Computed values

magnesium scandium manganese oxide (MgSc₂MnO₆) (R3̄); GGA-PBEsol; c33 212.5 GPa; c44 74.22 GPa; highest spin magnetic moment among all atomic sites 2.505 Bohr magnetons; VRH Poisson's ratio 0.253; speed of sound (longitudinal, polycrystalline) 7.772 km/s; transverse acoustic velocity v_T in polycrystalline form 4.471 km/s
palladium indium germanide (Pd₇InGe₂) (Fmmm); vdW-DF; mean density of states in a window of roughly ±0.4 eV centred on E_F 0.306 states/eV per atom
ordered AlP₀.₅Sb₀.₅ (Cm); HSE06; calculated maximum bandgap in the neighbourhood of the Fermi energy 1.351 eV; calculated gap between the highest occupied and lowest unoccupied levels 1.351 eV
1T-HfSe₂, Pb_Hf, substituted fraction x = 1/9; SevenNet-l3i5 (machine-learned potential) (remark: doubtful: it includes the strain energy of another functional's geometry); substitutional energy 3.81 eV
ScAgP₂Se₆ (P3̄1c), free-standing 2D crystal, 2-layer stack; TASK; VBM depth below vacuum 5.93 eV
Hf₂CrIn intermetallic (P4/mmm); r²SCAN; formation energy -0.06 eV per atom
gallium tantalum oxide (GaTaO₄) (I4₁md); r²SCAN; V/N 10.8 Å3/atom
chromium aluminum phosphide (Cr₆AlP) (Pm3̄); HSE06; mean density of states in a window of roughly ±0.4 eV centred on E_F 0.487 states/eV per atom